r2SCAN+rVV10 predicts that Al4 Bi4 Sc1 in P2_1/c, no. 14 has a theoretical band gap of 0.00 eV.
r2SCAN+rVV10 predicts that CrSiTeO7 in P21/c has a theoretical band gap of 0.34 eV.
r2SCAN+rVV10 gives Ir2 O7 Ru1 in C2/c, no. 15 a theoretical band gap of 0.00 eV.
hybrid DFT (HSE06) gives Au1 F6 Li2 in P4_2/mnm, no. 136 a theoretical band gap of 2.63 eV.
hybrid DFT (HSE06) predicts that Cd2Zn3Se5 in I-4m2 has a theoretical band gap of 1.88 eV.
r2SCANh gives PdTiO4 in Pmn21 a theoretical band gap of 1.73 eV.
DFT (r2SCAN) predicts that Au1 O2 Tl1 in Cmcm, no. 63 has a theoretical band gap of 1.17 eV.
HSE06 with spin-orbit coupling predicts that Ba3BiN in P63/mmc has a theoretical band gap of 0.99 eV.